Compound & Space group & Theory & Result \\
\hline
Ti$_6$N & P$\bar{3}$1c & r²SCAN & volume 15.4 Å³/atom \\
Na$_4$Cu$_2$Hg$_5$S$_8$ & C2/m & r²SCAN & formation energy -0.55 eV/atom \\
RbK2Cd3Sb3 & R32 & HSEsol & formation energy -0.43 eV/atom \\
K2VAsO5 & Pma2 & HSE06 & theoretical least direct gap 1.91 eV \\